{"formula": "a-SiO2 with an OH site density of 4.1 sites/nm²", "case": "RuO4 adsorbed on a full inhibitor layer of butyl(dimethylamino)dimethylsilane (bound by SiMe2(nBu)(NMe2) + H* → SiC6H15* + C2H7N; 2.1 per nm²), less one molecule per cell,, cell footprint 1.45 nm², gas pressure set to 10 Pa", "xc": "transition-state theory on r²SCAN+rVV10", "remark": "not checked against measurements; one patch of a glass that a learned potential made; the slab has a lower form; with estimated vibrations", "log10 θ_eq of the intact molecule at 250 °C, neglecting reactions": -6.9}
{"formula": "a-In–Ga–Zn–O with cation ratio In:Ga:Zn = 3:1:1", "case": "In atom (bonded to 6 O; 3.67 Å from the defect) at interstitial H (charge -1; as H on metal; nearest metals In at 1.8 Å, Ga at 1.8 Å, In at 3.1 Å, Ga at 3.1 Å and In at 3.4 Å)", "xc": "r²SCAN", "remark": "not checked against measurements; a learned potential made the glass; usually not the lowest form at this charge; without the cell's charged background, about 0.2 eV higher per unit of positive charge; with the core hole its sign may differ", "initial-state In 1s core-level binding energy shift relative to the In average in the defect-free film [eV]": -0.24, "initial-state In 1s core-level binding energy shift relative to the same atom in the defect-free structure [eV]": -0.08}
{"formula": "gaseous YF", "case": "name: yttrium monofluoride", "xc": "r²SCAN-D4//ωB97X-D3(BJ)", "adiabatic IE [eV]": 6.19}
{"formula": "bare Mo(110)", "case": "triethylaluminium adsorbed on a full inhibitor layer of butanethiol (bound by BuSH → C4H9S* + ½ H2; 5.9 per nm²), 1.54 nm² cell", "xc": "r²SCAN+rVV10", "minimum Al(molecule)–H(inhibitor) distance [angstrom]": 2.31, "precursor Al height above the top non-hydrogen atom of the undisturbed layer [angstrom]": 3.0, "net Bader charge of the adsorbed molecule [e]": 0.00}
{"formula": "surface reaction hfac(ads) → CF3C(O)CC(CF3)O(ads) + H(ads) on Rh(111)", "case": "hfac: hexafluoroacetylacetonate", "xc": "harmonic transition-state theory on rev-vdW-DF2", "remark": "this method missed its lab check on barriers", "log10(k_f/s⁻¹) at 200 °C": 6.0, "log10(k_f/s⁻¹) at 300 °C": 7.4, "log10(k_f/s⁻¹) at 400 °C": 8.3, "log10 of the reverse reaction rate per site in s⁻¹ at unit coverages and 300 °C": 7.4}
{"formula": "amorphous MoO3 slab with a surface OH density of 4.1 per nm², modeling the native oxide on molybdenum", "case": "reaction O-H* + Hf(NEtMe)4 → O-Hf(NEtMe)3* + HNEtMe (Hf(NEtMe)4 = tetrakis(ethylmethylamido)hafnium), cell footprint 1.46 nm², gas pressure set to 10 Pa", "xc": "transition-state theory on rev-vdW-DF2//r²SCAN+rVV10", "remark": "this method missed its lab check on sticking probabilities; an electron probably moves on adsorption; an upper limit; no saddle was found; one patch of a glass that a learned potential made", "log10(net TOF / s⁻¹) at 150 °C, without competing reactions": 4.1, "log10(net TOF / s⁻¹) at 250 °C, without competing reactions": 4.1, "log10(net TOF / s⁻¹) at 350 °C, without competing reactions": 4.0, "log10(net TOF / s⁻¹) at 450 °C, without competing reactions": 4.0}
{"formula": "neutral F atom interacting with a neutral Br atom in vacuum", "case": "most stable electronic state found, plus sign indicates excess positive charge on the Br side", "xc": "scalar-relativistic r²SCAN", "dipole at 1 Å internuclear separation [D]": -2.99, "dipole at 1.1 Å internuclear separation [D]": -2.32, "dipole at 1.2 Å internuclear separation [D]": -1.62, "dipole at 1.3 Å internuclear separation [D]": -0.96, "dipole at 1.4 Å internuclear separation [D]": -0.35, "dipole at 1.5 Å internuclear separation [D]": 0.19}
{"formula": "Si(100)-(2×1):H,NH2 (one of each per dimer, NH2 at the same end of every dimer in a row)", "case": "band of the Hf-Cl stretch of Cl bonded to Hf (mixed with the motion of the slab's own bonds; the lower in wavenumber of 2 such; one mode per cell) at the reacting site after the step N-H* + HfCl4 → N-HfCl3* + HCl, cell area 1.2 nm²", "xc": "GGA-PBEsol", "remark": "not checked against measurements; the product may have lower forms; less sure, as it couples to atoms that were held; rough, from few k-points", "I_IR per cell (in-plane, x + y) [km/mol]": 35}
{"formula": "Si–N bond cleavage by aqueous H2F3⁻ in the silicon nitride cluster model Si(NH2)2F-NHSiH3", "case": "microsolvated by 3 extra waters, 1 mol/L etchant, associative route", "xc": "ωB97M-V/SMD//B3LYP-D4", "remark": "this method missed its lab check", "Gibbs free energy change for forming the third intermediate (adduct) from the isolated reactants at 25 °C [kJ mol⁻¹]": -48.1, "Gibbs free energy change at 25 °C from the separated reactants to transition state 4 (in which 2 H transfers occur) [kJ mol⁻¹]": -37.1, "ΔG(INT4) vs. separated reactants (adduct, 25 °C) [kJ mol⁻¹]": -66.8, "free energy at 25 °C of the 5th transition state, with 2 H transfers, taking the separated reactants as zero [kJ mol⁻¹]": -34.7, "free-energy difference at 25 °C (fifth intermediate, an adduct, minus separated reactants) [kJ mol⁻¹]": -81.5, "Gibbs energy of the sixth activated complex (Si-N cleavage) minus the summed Gibbs energies of the isolated reactants at 25 °C [kJ mol⁻¹]": -38.8}
{"formula": "gaseous Al(dmap)I2", "case": "10 Pa in 100 Pa of N2, dmap: 1-dimethylamino-2-propoxide", "xc": "unimolecular rate theory on ωB97M-V//PBE0-D3(BJ)", "remark": "this method missed its lab check on main-group rates", "log₁₀ of the overall single-step unimolecular decomposition rate (s⁻¹) at 100 °C": -22.6, "log₁₀ of the overall single-step unimolecular decomposition rate (s⁻¹) at 200 °C": -14.8, "log₁₀ of the overall single-step unimolecular decomposition rate (s⁻¹) at 300 °C": -9.6, "log₁₀ of the overall single-step unimolecular decomposition rate (s⁻¹) at 400 °C": -5.6, "T_dec (total one-step unimolecular decomposition rate = 0.01 s⁻¹) [°C]": 515}
{"formula": "rhombohedral LiNbO3", "sg": "R3c, #161", "case": "LiNbO3-type crystal, [10-1-1] tensile test, cell otherwise free to relax", "xc": "RPBE", "true stress at 1% elongation [GPa]": 0.75, "true stress at 2.5% elongation [GPa]": 1.72, "true stress at 5% elongation [GPa]": 2.81, "true stress at 6.2% elongation [GPa]": 3.00, "true stress at 7.5% elongation [GPa]": 2.89}
{"formula": "a 6-atom Ta cluster on Cu(100)", "case": "unreacted with the surface", "xc": "r²SCAN+rVV10", "remark": "this method missed its lab check; a larger cell may hold a lower, longer shape; rests on an intact structure that is metastable against reacting with the surface", "energy of the heaped or upright form less the flat-lying form [eV]": 0.11}
{"formula": "gas-phase reaction Pd(OAc)2 → Pd(OAc) + OAc", "xc": "a collision-limit estimate on r²SCAN-D4//PBE0-D3(BJ)", "remark": "not checked against measurements", "upper-limit estimate of log10(k_∞ / s⁻¹) at T = 200 °C": -17.0, "upper-limit estimate of log10(k_∞ / s⁻¹) at T = 300 °C": -10.4, "upper-limit estimate of log10(k_∞ / s⁻¹) at T = 400 °C": -5.7}
{"formula": "α-Ga2O3", "case": "substitutional nitrogen impurity at the oxygen site (N_O)", "xc": "r²SCAN with HSE06 band edges", "remark": "such peaks were too low in GaN; this method missed its lab check on levels", "emission peak energy for radiative electron capture in charge state 0 [eV]": 1.20}
{"formula": "monoclinic HfO2", "sg": "P21/c", "case": "Cr on Hf's site, in its lowest form at each charge", "xc": "r²SCAN", "remark": "not checked against measurements", "(-/2-) CTL above the VBM [eV]": 4.09, "pressure coefficient of the energy separation from the VBM up to the (-1/-2) level [meV/GPa]": 37, "pressure derivative of the (-1/-2) level depth below the conduction-band minimum [meV/GPa]": -31}
{"formula": "formation of [Hg(NH3)6]²⁺ from [Hg(NH3)5]²⁺ and NH3 in water", "xc": "DLPNO-CCSD(T)/CBS//B3LYP-D4 plus ωB97M-V/SMD solvation with no outer waters", "remark": "the same calculation in ωB97M-V/SMD missed its lab check; the method's mean absolute error on like measurements is 9.5 log units", "log10 of the association constant at 25 °C": -3.5}
{"formula": "one In atom replacing one Si atom 4.5 Å under the Si-terminated (011) face of IrSi", "case": "indexed with b < a < c", "xc": "r²SCAN+rVV10 on rescaled rev-vdW-DF2 geometries", "remark": "the same calculation in rev-vdW-DF2 missed its lab check on pure metals; a whole plane shifted sideways, so it may depend on the slab's size", "ΔE for host + InH3(g) → host with In in place of one Si + 3/2 H2(g) + Si(s) [eV]": 0.07}
{"formula": "aqueous cleavage of the Si-N bond of Si(OSi(OH)3)(OH)2-NHSiH3 (a cluster model of nitride with silica on it) by OH⁻", "case": "microsolvated by 3 extra waters, 1 mol/L etchant, associative route", "xc": "PBE0-D3(BJ)/SMD//B3LYP-D4", "remark": "this method missed its lab check; in ωB97M-V/SMD it lies below a neighboring minimum, so is no barrier from that side", "Gibbs free energy of TS3 (Si-N bond cleavage) relative to the separated reactants at 25 °C [kJ mol⁻¹]": 4.0}
{"formula": "the gas-phase ion-pair formation e⁻ + SiH(OH)3 → Si(OH)3⁺ + H⁻ + e⁻", "xc": "B2GP-PLYP-D3(BJ)//ωB97X-D3(BJ)", "remark": "not checked against measurements", "thermodynamic threshold energy at 0 K [eV]": 10.21}
{"formula": "bare amorphous InGaZnO4", "case": "N atom (in C8H24N4Ta; bonded to 2 C and Ta, and to Ga of the surface) of the adsorbed product of the step Ta(NMe2)5 → Ta(NMe2)4* + NMe2*, coverage 0.86 per nm²", "xc": "PBEsol ΔSCF on r²SCAN+rVV10 geometries", "remark": "not checked against measurements; one small patch, and a learned potential made the glass; the product may have lower forms", "core-level N 1s binding-energy shift (relative to N bonded to 2 C and Ta in gaseous Ta(NMe2)5, the mean over its unlike such atoms) [eV]": 1.37}
{"formula": "N-substituted 4H-SiC (P63mc, 6.25% of C atoms replaced, dopant density 3.0×10²¹ cm⁻³)", "case": "periodically repeated neutral dopants, k site coordinated by 4 Si, r2SCAN lattice constants of the pristine host, site symmetry 3m, no SOC", "xc": "TASK on r²SCAN geometries", "remark": "the same calculation in HSE06 missed its lab check; another form is close in energy, and other methods may prefer it", "calculated Δ(E_C − E_V) of the pristine host with the same density n of jellium-compensated electrons [eV]": -0.077, "optical effective mass of the undoped host with the same number of electrons added in a jellium background [m₀]": 0.489, "intraband plasma frequency of the pure host at equal electron doping with a homogeneous neutralizing background [eV]": 2.92}
{"formula": "HfO2 on In-terminated InP(001)", "case": "model's 32 In atoms bonded to four P in the InP in a stack", "xc": "PBEsol on HSE06 geometries", "remark": "atoms' shifts narrowly missed their lab check; one small model of the interface", "⟨ΔE_B⟩ of In 3d (initial state, zero at the mean line inside the InP) [eV]": 0.00, "minimum In 3d binding-energy shift in the initial-state approximation, referenced to the mean line inside the InP [eV]": -0.11, "maximum initial-state In 3d binding energy shift relative to the average line inside the InP [eV]": 0.15}
{"formula": "bare Nb(110)", "case": "reaction SiMe3(NMe2) → SiMe3* + NMe2* (dissociative adsorption), 1.23 nm² cell", "xc": "RPBE//r²SCAN+rVV10", "remark": "not checked against measurements; its electronic state is in doubt", "ΔE_ads before reaction (negative if bound) [eV]": 0.51}
{"formula": "a shorted capacitor of polar (Pca21) HfO2 (001) between SrO-ended SrVO3(001) electrodes", "case": "8 cation planes thick, cubic perovskite SrVO3 strained to fit the film, abrupt single-domain model, polarization counted from cubic fluorite, planes counted from the interface that the polarization points away from", "xc": "r²SCAN+rVV10", "remark": "not checked against measurements; the electrode is strained by up to 7.2%", "out-of-plane polar shift between the cation and anion sublattices at cation layer 2 [angstrom]": 0.33, "out-of-plane polar shift between the cation and anion sublattices at cation layer 3 [angstrom]": 0.33, "out-of-plane polar shift between the cation and anion sublattices at cation layer 4 [angstrom]": 0.33, "out-of-plane polar shift between the cation and anion sublattices at cation layer 5 [angstrom]": 0.33, "out-of-plane polar shift between the cation and anion sublattices at cation layer 6 [angstrom]": 0.34, "out-of-plane polar shift between the cation and anion sublattices at cation layer 7 [angstrom]": 0.36}